DFT results

RPBE on r²SCAN geometries run on Ir (Fm-3m), Co on Ir's site at the coherent twin boundary on (111) (remark: not checked against measurements) finished: E_seg at the site nearest the fault plane, negative for binding = -0.111 eV